DFT results

According to HSE, lithium gallium nitride (Li3GaN2) [Ia-3, cubic] has a total magnetic moment per atom of 0.00 μB per atom.
At the r2SCAN+rVV10 level, Hf2Pd intermetallic [I4/mmm, tetragonal] shows a total magnetic moment per atom of 0.00 μB per atom.
At the r2SCAN+rVV10 level, Bi2Cs2GeTe5 [R3m, rhombohedral] shows a total magnetic moment per atom of 0.00 μB per atom.
According to r²SCAN, the barium molybdenum phosphide BaMo2P2 [I4/mmm, tetragonal] has a total magnetic moment per atom of 0.00 μB per atom.
At the rev-vdW-DF2 level, the rubidium copper sulfide RbCu2S2 [Pnnm, orthorhombic] shows a total magnetic moment per atom of 0.00 μB per atom.
According to r2SCAN+rVV10, NaBH4 [P42/nmc] has a total magnetic moment per atom of 0.00 μB per atom.
According to r²SCAN, Zn2BO4H [P21, monoclinic] has a total magnetic moment per atom of 0.00 μB per atom.
According to r²SCAN, the lead phosphide PbP [I4mm, tetragonal] has a total magnetic moment per atom of 0.00 μB per atom.